At the ωB97X-D3(BJ) level, gaseous InMe(vinyl)⁻ (singlet, anion of: methyl(vinyl)indium) shows a center–ligand internuclear distance R(In–C) of 2.286 Å and a ∠C–In–C of 93 deg.
At the r2SCAN+rVV10 level, tetragonal (P42/nmc) HfO2 with Sc on 3.12% of the cation sites and Nb on 3.12% of the cation sites (stress-free, one quasi-random Hf30ScNbO64 cell) (remark: not checked against measurements) shows a Hill-averaged bulk modulus of 198 GPa and a G_H of 63 GPa.